Computed values

| formula | symmetry | method | remark | net magnetization [μ_B/atom] |
|---|---|---|---|---|
| YRbO2 | R-3m | DFT-r2SCAN | - | 0.0 |
| AuMnSi2 | P4/nmm | DFT-r2SCAN | - | 0.0 |
| NiMgLaN3 | Pmmn | DFT-r2SCAN | - | 0.3 |
| SnHf3 | Pm-3m | DFT-r2SCAN | - | 0.0 |
| MgTe | P6422 | r2SCAN+rVV10 | - | 0.0 |
| HgYbO2 | P2/c | HSEsol | the magnetic order is undecided | 0.0 |
| Ti4La2Ba2H3O9 | P63/mmc | DFT-r2SCAN | - | 0.1 |
| Cu4BaN2 | P1 | DFT-r2SCAN | - | 0.0 |
| cuprous selenide | P4212 | r2SCAN+rVV10 | - | 0.0 |
| CdAg2GeTe4 | I-4 | r2SCAN+rVV10 | - | 0.0 |
| Ga2Mn9Ti6Si | C2221 | DFT-r2SCAN | the magnetic order is undecided | 0.2 |
| FeRu4Si | P-6m2 | DFT-r2SCAN | - | 0.0 |
| Sn2MoO4 | P42/m | r2SCAN+rVV10 | - | 0.0 |
| Bi2Po2S | R-3m | r2SCAN+D4 | - | 0.0 |
| AgMoPO4F2 | Cmcm | r2SCAN+rVV10 | - | 0.0 |
| Nb2MnN3 | C2/m | DFT-r2SCAN | - | 0.0 |